Simulation summary

- clean TiN(100) slab, surface Ti atom (bonded to 5 N, and to F of the adsorbate; 0.2 Å above the adsorbate-free surface's top heavy atom; one of 3 alike) beside reacted ClF3 (split into Cl (on Ti) and 3 × F (on Ti)), coverage = 0.86/nm2: PBEsol ΔSCF on r²SCAN+rVV10 geometries (remark: its lab check passed, but had no case like this; its calibration, in a metal, may not carry over; other products may be lower) Ti 2p3/2 BE (vs. E_F, one-point calibration to experiment) 455.63 eV
- bare C54-TiSi2(001), surface Ti atom (bonded to 8 Si, and to C of the adsorbate; level with the adsorbate-free surface's top heavy atom) beside reacted GaEt3 (split into C4H10Ga (on Si and Ti) and C2H5 (on Si and Ti)), coverage 0.64 per nm²: r²SCAN ΔSCF on r²SCAN+rVV10 geometries (remark: its lab check passed, but had no case like this; the thin slab distorts; the surface is metastable, as it has a lower form; its calibration, in a metal, may not carry over; other products may be lower) Ti 2p3/2 BE (vs. E_F, one-point calibration to experiment) 453.75 eV